- 6H-SiC (P6_3mc): r2SCAN+rVV10 formation energy -0.32 eV per atom [expt.: formation enthalpy = -0.338 eV/atom (6H, 298 K)]
- Lu7Te (Cmcm): r2SCAN+rVV10 formation energy -0.34 eV per atom
- Ga3AsO6 (Pm): r2SCAN+D4 formation energy -1.86 eV per atom
- Li2BC (R3m): r2SCAN+rVV10 formation energy -0.32 eV per atom
- GeMoAsTe2 (P-3m1): rev-vdW-DF2 formation energy -0.12 eV per atom
- BeNi2H2 (I4/mmm): r²SCAN formation energy -0.10 eV per atom
- IrBaSiP3 (Cmcm): r²SCAN formation energy -0.54 eV per atom
- CdHgK2Sb2 (P-4m2): r2SCANh formation energy -0.47 eV per atom
- MoTaLiO6 (Pbcn): r²SCAN formation energy -2.52 eV per atom
- TlTe2 (P-3m1): r2SCAN+rVV10 formation energy -0.01 eV per atom
- Ca2BeI4Br2 (Cm): r2SCAN+rVV10 formation energy -1.52 eV per atom
- AcGaO3 (Pm-3m): HSE formation energy -2.78 eV per atom
- PtYSi (Pnma): r²SCAN formation energy -1.28 eV per atom
- HfPS (P4/nmm): r²SCAN formation energy -1.29 eV per atom
- BiCl3 (Cmcm): optB86b-vdW formation energy -1.18 eV per atom [expt.: BiCl3 (phase not stated): formation enthalpy = -379.1 kJ/mol (298 K)]
- In4La4TeI (P-6m2): r2SCAN+rVV10 formation energy -1.05 eV per atom